Relaxed structures from a DFT study of these cases:
- Si(NCO)4 adsorbed on a full inhibitor layer of butanethiol (bound by BuSH → C4H9S* + ½ H2; 5.9 per nm²) on bare Mo(110)
- the reaction [C4H9S]* + Si(NCO)4 → NCO* + [C4H9S]Si(NCO)3 at a full inhibitor layer of butanethiol (bound by BuSH → C4H9S* + ½ H2; 5.9 per nm²) on bare Mo(110)
- the reaction Si(NCO)4 → Si(NCO)3* + NCO* at a full inhibitor layer of butanethiol (bound by BuSH → C4H9S* + ½ H2; 5.9 per nm²) on bare Mo(110)
- Si(NCO)4 adsorbed on a full inhibitor layer of butanethiol (bound by BuSH → C4H9S* + ½ H2; 5.9 per nm²), less one molecule per cell, on bare Mo(110)
- the reaction Si(NCO)4 → Si(NCO)3* + NCO* at a full inhibitor layer of butanethiol (bound by BuSH → C4H9S* + ½ H2; 5.9 per nm²), less one molecule per cell, on bare Mo(110)
- the reaction [C4H9S]* + Si(NCO)4 → NCO* + [C4H9S]Si(NCO)3 at a full inhibitor layer of butanethiol (bound by BuSH → C4H9S* + ½ H2; 5.9 per nm²), less one molecule per cell, on bare Mo(110)

They can include metastable forms and reference structures, such as a clean host or a free molecule. Learned potentials proposed many of the starting structures, and made any amorphous part.

A slab (C36H72Mo88N4O4S8Si), relaxed in r2SCAN+rVV10 with the first 44 atoms held:
213
Lattice="12.9631 0 0 -6.1003 11.8623 0 0 0 32.5" pbc="T T F"
Mo 6.482 0 6
Mo 9.15 0.539 6
Mo 11.819 1.078 6
Mo 1.525 1.618 6
Mo 4.194 2.157 6
Mo 6.863 2.696 6
Mo 9.532 3.235 6
Mo -0.762 3.774 6
Mo 1.906 4.314 6
Mo 4.575 4.853 6
Mo 7.244 5.392 6
Mo -3.05 5.931 6
Mo -0.381 6.47 6
Mo 2.288 7.01 6
Mo 4.957 7.549 6
Mo 7.625 8.088 6
Mo -2.669 8.627 6
Mo 0 9.166 6
Mo 2.669 9.706 6
Mo 5.338 10.245 6
Mo -4.957 10.784 6
Mo -2.288 11.323 6
Mo 0 0 8.223
Mo 2.669 0.539 8.223
Mo 5.338 1.078 8.223
Mo 8.007 1.618 8.223
Mo 10.676 2.157 8.223
Mo 0.381 2.696 8.223
Mo 3.05 3.235 8.223
Mo 5.719 3.774 8.223
Mo 8.388 4.314 8.223
Mo -1.906 4.853 8.223
Mo 0.763 5.392 8.223
Mo 3.431 5.931 8.223
Mo 6.1 6.47 8.223
Mo 8.769 7.01 8.223
Mo -1.525 7.549 8.223
Mo 1.144 8.088 8.223
Mo 3.813 8.627 8.223
Mo 6.482 9.166 8.223
Mo -3.813 9.706 8.223
Mo -1.144 10.245 8.223
Mo 1.525 10.784 8.223
Mo 4.194 11.323 8.223
Mo 11.805 1.085 10.447
Mo 1.548 1.581 10.415
Mo 4.205 2.159 10.417
Mo 6.84 2.712 10.44
Mo -0.764 3.748 10.424
Mo 1.872 4.341 10.396
Mo 4.55 4.838 10.419
Mo -3.043 5.944 10.427
Mo 7.608 8.102 10.445
Mo 5.332 10.244 10.4
Mo -2.305 11.329 10.437
Mo 9.158 0.549 10.472
Mo 9.531 3.225 10.515
Mo 7.238 5.4 10.478
Mo -0.402 6.462 10.49
Mo 2.276 7.007 10.459
Mo 4.952 7.538 10.484
Mo -2.682 8.63 10.498
Mo 0.008 9.178 10.466
Mo 2.684 9.718 10.464
Mo -4.95 10.784 10.505
Mo 0.417 11.858 10.467
Mo 0.423 2.676 12.5
Mo 3.049 3.267 12.526
Mo 5.342 1.027 12.561
Mo 8.362 4.282 12.603
Mo 0.773 5.383 12.633
Mo 3.366 5.881 12.627
Mo 6.068 6.385 12.612
Mo 1.138 8.078 12.606
Mo 3.81 8.581 12.649
Mo 6.44 9.149 12.612
Mo -1.119 10.252 12.6
Mo 4.272 11.257 12.58
Mo 6.87 11.828 12.618
Mo 2.701 0.634 12.711
Mo 10.741 2.197 12.733
Mo 5.695 3.755 12.678
Mo -2.018 4.902 12.702
Mo 8.815 6.985 12.688
Mo -1.456 7.62 12.689
Mo 1.535 10.806 12.707
Mo 7.985 1.64 12.75
Mo -3.859 9.745 12.769
N 7.072 7.579 13.926
C 8.019 8.504 14.195
S -0.534 3.808 14.322
S 9.535 0.735 14.378
S 4.103 2.171 14.358
S -2.586 6.45 14.431
S 0.252 9.682 14.494
S -4.635 11.492 14.493
S 7.251 3.296 14.576
S 3.907 7.069 14.659
O 8.284 8.641 15.619
H 9.261 3.991 15.672
H 8.013 5.248 15.705
H 1.965 6.027 15.656
H 4.293 3.994 15.843
H 1.918 7.789 15.843
H 0.172 11.68 15.802
C 8.215 4.196 15.906
C 2.556 6.906 15.927
H -0.754 2.199 16.029
C 3.971 2.967 16.043
C -0.123 10.655 16.046
C 8.986 0.682 16.149
H 1.449 1.428 16.077
C -0.867 3.283 16.067
C 4.593 9.587 16.104
O 3.44 9.741 16.078
H -1.213 10.631 16.108
C 1.349 0.346 16.196
H 8.271 1.496 16.22
H 11.043 3.505 16.243
H -2.131 8.608 16.185
N 5.791 9.524 16.161
H 2.344 11.608 16.212
H 2.9 2.982 16.257
C -2.534 6.525 16.269
H 0.323 0.12 16.501
H -2.086 5.593 16.606
H 9.384 6.543 16.57
H -0.734 7.623 16.601
Si 7.063 8.535 16.663
H 10.989 0.243 16.813
C -1.808 7.747 16.777
H 3.347 0.052 16.895
H 5.824 2.315 16.888
H 1.073 3.762 16.87
C 0.016 3.9 17.13
N 6.571 6.932 17.051
C 10.092 0.754 17.185
C 4.768 2.342 17.164
H -0.145 4.982 17.179
H 1.591 10.055 17.214
H -3.799 10.549 17.166
C -3.764 11.639 17.193
H 4.471 1.308 17.33
H 10.381 1.794 17.35
C 7.878 3.831 17.345
C 3.17 6.77 17.309
C 0.511 10.143 17.32
H 3.732 5.831 17.365
H 7.905 2.747 17.489
H 3.899 7.571 17.471
H 0.15 9.136 17.53
H 6.856 4.135 17.574
H 9.873 4.254 17.994
C 6.31 6.512 18.154
N 7.57 9.169 18.175
H 6.726 0.173 18.333
H 4.884 4.172 18.284
C 8.855 4.453 18.344
H 8.754 5.542 18.347
H 1.4 6.034 18.263
C -2.112 7.999 18.255
H -0.125 2.163 18.372
C 4.567 3.14 18.449
C 2.139 6.822 18.427
H 1.599 7.772 18.361
H -3.199 8.024 18.381
H 3.294 10.954 18.351
C 9.681 0.134 18.518
C -0.28 3.241 18.479
H -1.765 9.001 18.525
C 0.169 11.052 18.492
H -0.91 11.226 18.487
C 2.003 0.279 18.599
H 2.148 1.364 18.641
H 3.494 3.198 18.665
H -1.343 3.366 18.713
H 0.93 0.122 18.764
H 8.783 0.636 18.894
H -1.826 5.964 18.978
O 6.057 6.066 19.202
C -1.507 6.982 19.213
H -0.417 7.006 19.168
H 5.601 11.606 19.184
C 7.267 9.334 19.326
H 6.36 2.429 19.436
H 1.617 3.717 19.425
C 10.784 0.203 19.562
C 0.548 3.765 19.642
C 5.3 2.568 19.653
H -3.365 10.39 19.661
C -3.328 11.478 19.734
H -2.277 11.762 19.731
H 11.021 1.236 19.825
H 8.828 2.841 19.797
C 8.709 3.928 19.765
C 2.752 6.676 19.812
C 0.586 10.481 19.839
H 4.894 1.598 19.94
H 0.308 4.805 19.868
H 3.283 5.727 19.912
H 1.658 10.272 19.868
H 3.474 7.473 20.007
H 0.065 9.54 20.04
H 7.732 4.173 20.181
H -1.802 7.187 20.245
H 9.469 4.364 20.418
H 0.366 3.177 20.544
H 5.222 3.234 20.515
O 7.035 9.527 20.454
H 4.407 11.54 20.477
H 1.99 6.72 20.594
H 0.358 11.169 20.656
H -3.742 11.762 20.703

A slab (C36H72Mo88N4O4S8Si), relaxed in r2SCAN+rVV10 with the first 44 atoms held:
213
Lattice="12.9631 0 0 -6.1003 11.8623 0 0 0 32.5" pbc="T T F"
Mo 6.482 0 6
Mo 9.15 0.539 6
Mo 11.819 1.078 6
Mo 1.525 1.618 6
Mo 4.194 2.157 6
Mo 6.863 2.696 6
Mo 9.532 3.235 6
Mo -0.762 3.774 6
Mo 1.906 4.314 6
Mo 4.575 4.853 6
Mo 7.244 5.392 6
Mo -3.05 5.931 6
Mo -0.381 6.47 6
Mo 2.288 7.01 6
Mo 4.957 7.549 6
Mo 7.625 8.088 6
Mo -2.669 8.627 6
Mo 0 9.166 6
Mo 2.669 9.706 6
Mo 5.338 10.245 6
Mo -4.957 10.784 6
Mo -2.288 11.323 6
Mo 0 0 8.223
Mo 2.669 0.539 8.223
Mo 5.338 1.078 8.223
Mo 8.007 1.618 8.223
Mo 10.676 2.157 8.223
Mo 0.381 2.696 8.223
Mo 3.05 3.235 8.223
Mo 5.719 3.774 8.223
Mo 8.388 4.314 8.223
Mo -1.906 4.853 8.223
Mo 0.763 5.392 8.223
Mo 3.431 5.931 8.223
Mo 6.1 6.47 8.223
Mo 8.769 7.01 8.223
Mo -1.525 7.549 8.223
Mo 1.144 8.088 8.223
Mo 3.813 8.627 8.223
Mo 6.482 9.166 8.223
Mo -3.813 9.706 8.223
Mo -1.144 10.245 8.223
Mo 1.525 10.784 8.223
Mo 4.194 11.323 8.223
Mo 11.81 1.08 10.444
Mo 1.541 1.586 10.424
Mo 4.208 2.157 10.411
Mo 6.855 2.708 10.441
Mo -0.763 3.763 10.436
Mo 1.879 4.357 10.399
Mo 4.57 4.837 10.389
Mo -3.049 5.943 10.432
Mo 7.608 8.098 10.441
Mo -0.012 9.196 10.449
Mo 5.333 10.251 10.388
Mo 9.166 0.55 10.485
Mo 9.537 3.232 10.52
Mo 7.237 5.395 10.478
Mo -0.397 6.466 10.504
Mo 2.256 7.007 10.458
Mo 4.946 7.531 10.46
Mo -2.69 8.628 10.497
Mo 2.687 9.701 10.47
Mo -4.951 10.782 10.51
Mo -2.313 11.315 10.464
Mo 0.414 11.854 10.478
Mo 5.368 1.027 12.522
Mo 0.454 2.669 12.5
Mo 3.062 3.263 12.479
Mo 8.379 4.289 12.596
Mo 3.428 5.916 12.604
Mo 6.018 6.378 12.597
Mo -1.48 7.656 12.642
Mo 1.16 8.078 12.622
Mo 3.811 8.636 12.575
Mo 6.424 9.128 12.573
Mo 4.251 11.284 12.575
Mo 6.878 11.809 12.607
Mo 2.725 0.643 12.709
Mo 10.775 2.219 12.746
Mo 5.692 3.726 12.709
Mo -2.006 4.933 12.731
Mo 0.734 5.334 12.71
Mo 8.805 6.978 12.721
Mo -1.115 10.23 12.679
Mo 1.502 10.773 12.731
Mo 8.013 1.637 12.777
Mo -3.879 9.735 12.797
N 7.025 7.513 13.921
C 7.862 8.538 14.203
S 4.099 2.213 14.334
S 9.659 0.811 14.39
S -0.649 3.692 14.351
S 1.98 6.653 14.406
S -2.578 6.553 14.484
S -4.591 11.471 14.464
S 7.24 3.319 14.556
S 0.177 10.129 14.736
O 7.857 8.82 15.631
N 5.11 9.054 15.593
H 6.58 0.478 15.745
H 4.181 4.136 15.701
H 7.717 5.356 15.695
H 9.073 4.231 15.813
C 3.72 3.16 15.888
H 2.634 3.283 15.859
C 7.992 4.327 15.928
C 4.055 9.551 15.899
H -1.154 11.727 15.939
C -0.1 11.455 16.017
H 1.702 1.329 16.099
H -2.364 8.921 16.147
C 1.413 0.28 16.187
C 9.372 1.066 16.195
C -1.038 3.911 16.162
H -1.155 4.988 16.244
C 1.646 6.238 16.183
O 3.028 10.032 16.154
H 9.121 2.122 16.268
H 10.942 3.451 16.283
H 2.106 5.261 16.327
H 0.56 6.152 16.266
C -2.863 6.854 16.298
H 0.344 0.235 16.409
H 8.478 0.485 16.414
H 9.024 6.991 16.381
Si 6.488 8.534 16.438
H -1.047 7.929 16.737
H -2.594 5.946 16.834
C -2.132 8.076 16.804
H 3.26 7.409 16.944
H 4.813 11.593 16.942
N 6.232 6.92 16.987
H 1.697 8.219 16.975
H 11.304 1.426 17.073
H 5.28 2.383 17.12
H 0.902 3.9 17.092
C 2.193 7.261 17.149
H -2.827 11.494 17.075
C 10.485 0.711 17.158
H 0.092 2.349 17.158
C 4.2 2.535 17.169
C -0.072 3.426 17.222
H -4.144 10.361 17.24
H 3.755 1.548 17.291
C 7.527 3.909 17.312
C -3.903 11.421 17.263
H 7.545 2.817 17.403
H 1.279 10.563 17.409
C 0.245 10.912 17.398
H 6.482 4.199 17.453
H -0.369 10.026 17.592
N 6.581 9.462 17.887
C 5.854 6.566 18.078
H 9.446 4.221 18.206
H 4.225 4.429 18.163
C -2.543 8.401 18.241
H 6.775 0.934 18.348
C 3.831 3.426 18.348
H -3.638 8.459 18.285
H 2.743 3.536 18.374
C 8.406 4.504 18.411
H 8.383 5.598 18.352
C 6.142 0.056 18.524
H 5.115 0.424 18.5
H -2.184 9.403 18.488
C 1.84 0.165 18.621
C 9.907 0.728 18.574
H 2.06 1.238 18.595
C -0.641 3.792 18.597
H -0.912 4.853 18.592
C 2.026 6.848 18.608
H 2.995 11.857 18.618
H 9.441 1.705 18.75
H -1.579 3.244 18.745
H 0.753 0.095 18.752
H 2.62 5.95 18.807
H 0.981 6.571 18.79
O 5.499 6.184 19.122
H -2.433 6.415 19.135
C 6.709 9.356 19.079
C -2.045 7.423 19.295
H -0.953 7.37 19.288
H 3.476 8.262 19.381
H 1.812 8.847 19.401
C 2.437 7.966 19.556
H 5.226 11.297 19.568
C 10.914 0.437 19.674
H 11.746 1.144 19.655
H 5.408 2.779 19.685
C 4.327 2.929 19.697
H 1.174 4.17 19.724
H -2.48 11.482 19.742
H 0.641 2.491 19.783
C 0.295 3.526 19.769
C 8.024 4.055 19.815
C -3.565 11.402 19.823
H 8.012 2.964 19.891
H -3.81 10.345 19.929
C 0.339 11.343 19.902
H 3.865 1.976 19.966
H 1.389 11.054 19.997
H 7.033 4.418 20.089
H -0.263 10.45 20.093
O 6.824 9.319 20.24
H -2.354 7.735 20.295
H 4.099 3.647 20.488
H 8.734 4.432 20.554
H 2.353 7.668 20.602
H 2.233 0.038 20.747
H 6.222 0.204 20.691
H 10.449 0.496 20.66
H -0.209 3.721 20.718

A slab (C32H72Mo88S8), relaxed in r2SCAN+rVV10 with the first 44 atoms held:
200
Lattice="12.9631 0 0 -6.1003 11.8623 0 0 0 27.5" pbc="T T F"
Mo 6.482 0 6
Mo 9.15 0.539 6
Mo 11.819 1.078 6
Mo 1.525 1.618 6
Mo 4.194 2.157 6
Mo 6.863 2.696 6
Mo 9.532 3.235 6
Mo -0.762 3.774 6
Mo 1.906 4.314 6
Mo 4.575 4.853 6
Mo 7.244 5.392 6
Mo -3.05 5.931 6
Mo -0.381 6.47 6
Mo 2.288 7.01 6
Mo 4.957 7.549 6
Mo 7.625 8.088 6
Mo -2.669 8.627 6
Mo 0 9.166 6
Mo 2.669 9.706 6
Mo 5.338 10.245 6
Mo -4.957 10.784 6
Mo -2.288 11.323 6
Mo 0 0 8.223
Mo 2.669 0.539 8.223
Mo 5.338 1.078 8.223
Mo 8.007 1.618 8.223
Mo 10.676 2.157 8.223
Mo 0.381 2.696 8.223
Mo 3.05 3.235 8.223
Mo 5.719 3.774 8.223
Mo 8.388 4.314 8.223
Mo -1.906 4.853 8.223
Mo 0.763 5.392 8.223
Mo 3.431 5.931 8.223
Mo 6.1 6.47 8.223
Mo 8.769 7.01 8.223
Mo -1.525 7.549 8.223
Mo 1.144 8.088 8.223
Mo 3.813 8.627 8.223
Mo 6.482 9.166 8.223
Mo -3.813 9.706 8.223
Mo -1.144 10.245 8.223
Mo 1.525 10.784 8.223
Mo 4.194 11.323 8.223
Mo 11.786 1.096 10.422
Mo 1.546 1.593 10.438
Mo 6.851 2.712 10.44
Mo -0.765 3.767 10.443
Mo 1.886 4.34 10.437
Mo 4.568 4.834 10.41
Mo 9.891 5.942 10.432
Mo 7.602 8.102 10.428
Mo -2.657 8.621 10.433
Mo -0.001 9.187 10.44
Mo 5.343 10.236 10.45
Mo -4.946 10.786 10.445
Mo -2.301 11.334 10.439
Mo 0.402 11.852 10.432
Mo 9.161 0.552 10.465
Mo 4.193 2.151 10.462
Mo 9.545 3.244 10.491
Mo 7.224 5.391 10.461
Mo -0.382 6.462 10.523
Mo 2.267 6.997 10.472
Mo 4.958 7.548 10.481
Mo 2.68 9.69 10.487
Mo 0.417 2.628 12.532
Mo 6.861 11.849 12.535
Mo 5.369 1.064 12.58
Mo 7.993 1.595 12.592
Mo 3.095 3.21 12.574
Mo 3.438 5.915 12.594
Mo 6.096 6.499 12.584
Mo 8.726 7.005 12.583
Mo -1.508 7.599 12.624
Mo 3.897 8.658 12.615
Mo -3.763 9.697 12.56
Mo -1.123 10.227 12.597
Mo 4.2 11.299 12.639
Mo 10.697 2.186 12.74
Mo 5.721 3.79 12.693
Mo 8.318 4.323 12.656
Mo -2.041 4.907 12.723
Mo 0.707 5.282 12.723
Mo 1.157 8.078 12.729
Mo 6.481 9.172 12.665
Mo 1.566 10.773 12.659
Mo 2.645 0.51 12.779
S -0.715 3.728 14.346
S 9.391 0.935 14.447
S 3.954 1.912 14.4
S 2.022 6.525 14.387
S -2.778 6.591 14.43
S -4.91 10.931 14.371
S 0.302 9.796 14.497
S 7.058 3.902 14.747
H 6.516 6.219 15.363
H 4.441 7.328 15.578
H 3.362 8.698 15.679
H 0.56 11.855 15.689
C 7.066 5.396 15.838
H 9.354 2.784 15.936
H 8.111 5.692 15.887
H -2.029 9.012 15.912
H 0.887 0.752 15.999
H -0.682 5.408 16.006
C 0.389 10.831 16.034
C 9.331 1.71 16.139
C -0.735 4.321 16.102
C -5.222 11.526 16.102
C 3.734 2.348 16.206
H 3.733 3.442 16.187
C 2.455 6.825 16.165
C -2.813 7.076 16.239
C 3.64 7.764 16.188
H -0.799 7.84 16.323
H 6.722 11.21 16.331
H 1.349 4.004 16.443
H 9.13 7.434 16.393
H -0.622 10.769 16.445
H 8.337 1.47 16.524
H 2.731 2.005 16.469
H -1.715 4.046 16.5
H 2.688 5.849 16.6
C -1.817 8.163 16.57
H 2.424 10.512 16.633
H 11.402 1.513 16.662
H 1.568 7.24 16.651
H 5.781 2.097 16.784
H -2.668 6.162 16.82
H 6.075 8.787 16.818
H -3.209 11.261 16.798
C 0.4 3.803 16.952
C 1.418 10.37 17.043
C 10.421 1.276 17.089
H 0.33 2.716 17.068
H 4.894 10.051 17.103
C -4.23 11.039 17.133
H 10.396 0.189 17.217
H 4.751 0.736 17.211
C 4.788 1.828 17.163
H 5.446 5.086 17.22
C 6.543 5.071 17.228
H 1.3 9.296 17.227
H -4.302 9.95 17.221
H 6.834 4.047 17.492
C 5.284 9.111 17.503
C 4.172 8.073 17.579
H 6.874 7.056 18.006
H 4.54 7.152 18.042
C -1.903 8.594 18.037
H -1.499 9.607 18.133
H 7.452 0.339 18.157
H 0.419 5.569 18.155
H 3.365 8.44 18.22
H 1.625 0.929 18.337
H 10.264 3.039 18.318
C 0.373 4.489 18.315
H 8.171 5.928 18.326
C 7.079 6.021 18.296
H -2.956 8.666 18.324
C 1.266 11.129 18.356
C 10.254 1.95 18.451
H 4.548 3.504 18.48
H 5.732 9.313 18.48
C -4.504 11.704 18.48
C 4.575 2.414 18.559
H 0.248 10.978 18.732
H 9.263 1.707 18.85
H -0.593 4.295 18.796
H 2.473 4.306 18.797
H -0.106 7.654 18.797
H -5.529 11.471 18.788
H 3.588 2.115 18.924
H -1.551 6.653 18.956
C -1.179 7.678 19.011
H -0.643 1.792 19.087
H 3.294 10.827 19.068
H 6.632 2.288 19.241
C 1.503 4.073 19.241
H -2.5 11.5 19.288
H 1.481 2.999 19.441
C 2.267 10.725 19.428
C 11.323 1.543 19.455
H 11.299 0.465 19.633
C 5.628 2.019 19.583
C -3.535 11.316 19.588
C 6.509 5.744 19.681
H 5.418 5.821 19.683
H 2.123 9.684 19.729
H 5.621 0.945 19.774
H -3.623 10.258 19.842
H 6.765 4.736 20.014
H -1.302 8.021 20.04
H 1.44 4.591 20.2
H 2.163 11.345 20.321
H 11.185 2.044 20.415
H 6.893 6.45 20.42
H 2.374 0.032 20.495
H 5.454 2.527 20.534

A slab (C36H72Mo88N4O4S8Si), relaxed in r2SCAN+rVV10 with the first 44 atoms held:
213
Lattice="12.9631 0 0 -6.1003 11.8623 0 0 0 32.5" pbc="T T F"
Mo 6.482 0 6
Mo 9.15 0.539 6
Mo 11.819 1.078 6
Mo 1.525 1.618 6
Mo 4.194 2.157 6
Mo 6.863 2.696 6
Mo 9.532 3.235 6
Mo -0.762 3.774 6
Mo 1.906 4.314 6
Mo 4.575 4.853 6
Mo 7.244 5.392 6
Mo -3.05 5.931 6
Mo -0.381 6.47 6
Mo 2.288 7.01 6
Mo 4.957 7.549 6
Mo 7.625 8.088 6
Mo -2.669 8.627 6
Mo 0 9.166 6
Mo 2.669 9.706 6
Mo 5.338 10.245 6
Mo -4.957 10.784 6
Mo -2.288 11.323 6
Mo 0 0 8.223
Mo 2.669 0.539 8.223
Mo 5.338 1.078 8.223
Mo 8.007 1.618 8.223
Mo 10.676 2.157 8.223
Mo 0.381 2.696 8.223
Mo 3.05 3.235 8.223
Mo 5.719 3.774 8.223
Mo 8.388 4.314 8.223
Mo -1.906 4.853 8.223
Mo 0.763 5.392 8.223
Mo 3.431 5.931 8.223
Mo 6.1 6.47 8.223
Mo 8.769 7.01 8.223
Mo -1.525 7.549 8.223
Mo 1.144 8.088 8.223
Mo 3.813 8.627 8.223
Mo 6.482 9.166 8.223
Mo -3.813 9.706 8.223
Mo -1.144 10.245 8.223
Mo 1.525 10.784 8.223
Mo 4.194 11.323 8.223
Mo 11.813 1.081 10.443
Mo 1.556 1.581 10.407
Mo 4.211 2.161 10.422
Mo 6.852 2.712 10.443
Mo -0.767 3.758 10.438
Mo 1.879 4.353 10.408
Mo 4.569 4.836 10.413
Mo -3.053 5.939 10.432
Mo 7.615 8.099 10.45
Mo -0.017 9.203 10.428
Mo 5.351 10.238 10.385
Mo 9.164 0.545 10.45
Mo 9.529 3.225 10.514
Mo 7.235 5.405 10.485
Mo -0.398 6.464 10.501
Mo 2.264 7.007 10.465
Mo 4.948 7.534 10.474
Mo -2.691 8.628 10.495
Mo 2.686 9.701 10.466
Mo -4.945 10.785 10.512
Mo -2.306 11.32 10.461
Mo 0.41 11.859 10.477
Mo 0.452 2.665 12.484
Mo 3.045 3.252 12.512
Mo 4.282 11.298 12.526
Mo 5.325 1.047 12.55
Mo 8.351 4.29 12.598
Mo 3.424 5.937 12.617
Mo 6.028 6.407 12.633
Mo -1.458 7.66 12.631
Mo 1.162 8.059 12.597
Mo 3.802 8.67 12.619
Mo 6.452 9.133 12.593
Mo -6.071 11.82 12.629
Mo 2.723 0.619 12.691
Mo 10.753 2.199 12.749
Mo 5.693 3.747 12.711
Mo -2.059 4.96 12.707
Mo 0.706 5.299 12.733
Mo 8.799 6.981 12.735
Mo -1.101 10.232 12.658
Mo 1.514 10.806 12.7
Mo 7.984 1.641 12.754
Mo -3.857 9.739 12.791
N 7.029 7.562 13.976
C 7.964 8.508 14.22
S 9.563 0.67 14.347
S -0.737 3.611 14.28
S 4.165 2.341 14.394
S 1.92 6.653 14.391
S -2.541 6.546 14.453
S -4.565 11.489 14.519
S 7.324 3.22 14.571
S 0.226 10.072 14.687
O 3.583 9.064 15.012
H 9.439 3.623 15.614
O 8.201 8.689 15.646
C 4.606 9.009 15.586
H 6.647 0.389 15.746
H 4.633 4.234 15.756
H 8.331 4.995 15.795
C 8.426 3.916 15.901
H -1.095 11.659 15.909
C 4.056 3.333 15.982
H 3.001 3.61 16.048
H 2.77 11.053 16.023
C -0.047 11.371 15.99
C 9.246 0.211 16.102
H 1.909 1.408 16.096
H -0.286 2.21 16.115
C -0.649 3.237 16.091
H 1.596 8.194 16.136
C 1.613 0.365 16.236
H 1.082 4.472 16.166
C 1.722 7.111 16.178
C -2.562 6.589 16.301
N 5.562 9.029 16.299
H 8.427 0.847 16.428
H -2.387 8.71 16.379
H 11.287 3.251 16.454
H 0.776 6.677 16.49
H 0.57 0.337 16.564
H -2.081 5.669 16.632
H 9.348 6.536 16.574
H 3.821 6.962 16.642
H -0.869 7.881 16.606
H 5.224 11.754 16.601
Si 7.057 8.363 16.727
C 0.256 4.198 16.831
C -1.93 7.843 16.864
H -0.294 5.119 17.035
H -2.562 11.672 17.038
C 10.416 0.301 17.058
H 5.571 2.275 17.055
C 2.856 6.717 17.098
C 4.55 2.629 17.222
H 2.874 5.634 17.247
N 6.862 6.703 17.163
H -3.779 10.431 17.181
H 10.618 1.35 17.295
H 7.953 2.366 17.318
C 8.068 3.454 17.302
H 1.278 10.289 17.293
C 0.287 10.755 17.339
C -3.619 11.507 17.252
H 3.944 1.742 17.415
H -0.41 9.933 17.528
H 7.093 3.853 17.589
H 1.556 2.873 17.894
H 10.105 3.512 17.976
C 0.823 3.647 18.137
H 3.948 10.328 18.106
H 5.097 4.448 18.214
N 7.454 9.148 18.194
C 9.125 3.838 18.337
C 6.888 6.278 18.297
H 2.478 8.49 18.256
C 3.974 11.398 18.338
H 7.078 0.66 18.36
C 4.507 3.554 18.435
H 9.189 4.927 18.423
C 2.706 7.434 18.442
C -2.116 7.926 18.38
H 5.378 0.353 18.548
C 0.249 11.718 18.516
H -0.752 2.246 18.634
H 3.483 3.909 18.58
H 1.375 4.452 18.635
H -3.186 7.867 18.614
H 2.96 11.666 18.647
C 2.142 0.125 18.666
H 2.342 1.199 18.747
H -1.794 8.914 18.719
H 1.062 0.021 18.814
H -1.722 5.856 18.924
H -0.296 6.893 18.933
H 4.786 7.828 18.868
H 1.833 7.033 18.967
C -0.208 3.073 19.094
C -1.364 6.859 19.163
H 5.966 11.51 19.181
C 3.93 7.335 19.339
H -0.937 3.827 19.398
O 6.912 5.839 19.376
C 7.267 9.195 19.381
H 4.206 6.297 19.533
C 4.93 11.656 19.491
H 8.79 2.136 19.635
H 6.016 2.529 19.609
C 4.999 2.908 19.722
C 8.873 3.225 19.707
H -3.357 10.184 19.721
H -2.149 11.455 19.742
H 1.504 10.543 19.844
C 0.522 11.023 19.843
C -3.221 11.264 19.783
H 10.94 0.818 19.858
H 4.364 2.065 20.007
H 0.267 2.684 19.997
H -0.218 10.24 20.034
H 7.951 3.605 20.145
H -1.479 7 20.24
H 3.763 7.823 20.301
H 4.736 10.983 20.329
H 9.688 3.451 20.398
H 4.999 3.623 20.547
O 7.135 9.295 20.535
H 0.49 11.723 20.681
H -3.579 11.587 20.763
